CH₃NCH + O → CH₃NC + OH reaction with all species adsorbed on Mo(321) | RPBE//rev-vdW-DF2 | activation barrier with respect to the separately adsorbed reactants 1.38 eV
the reaction NH* + O* → OH* + N* on Ru(10-15) | rev-vdW-DF2 (remark: this method missed its lab check) | activation barrier with respect to the separately adsorbed reactants 0.71 eV